Formula  Symmetry  Case  Theory  Remark  Result  measured
TiO2  P42/nmc, No. 137  cell parameters taken from HfO2  DFT (PBEsol)  without LO-TO splitting  ω_max(Γ) 577 1/cm  unstrained TiO2 (rutile, P42/mnm): highest zone-centre phonon 826 cm⁻¹ (B2g, highest Raman-active mode)
Pd3Ni5Si8  Cm, No. 8  uniaxial strain ε = +1.5% along [001]  DFT (PBE)  -  a-axis lattice constant 10.84 Å; unit-cell parameter b 6.691 Å; c 8.046 Å; density 6.487 g/cc; mean NN distance 2.339 Å; distance from silicon to the closest atom in its first coordination shell 2.260 Å  -
B2 TiCu  -  -  DFT (PBEsol)  -  a-axis lattice constant 3.036 Å; density 6.614 g/cc; mean NN distance 2.629 Å  TiCu (amorphous): density 6.25 g/cm³
TaNbN  Cm  +1.5% biaxial strain in the (001) plane  PET-OMAD-S (machine-learned potential)  -  atomic volume 13.4 A^3/atom  -
CdS  Fm-3m, No. 225  cell parameters taken from MnS  DFT (PBEsol)  doubtful  average DOS within approximately ±0.2 eV of the Fermi level 0.061 states/eV per atom  -
ThO2  Fm-3m  +2% biaxial strain in the (001) plane, other dimensions held  PBEsol+D3(BJ)-ATM  doubtful  directionally averaged hole effective mass (harmonic mean) 1.224 m₀  -
Rb2K3Cl5  C2/m  -  DFT (PBEsol)  -  electron effective mass m* 0.38 m₀  -
CdGeNP  P3m1, No. 156  -  r2SCAN+D3(BJ)  -  computed bandgap energy 0.69 eV  -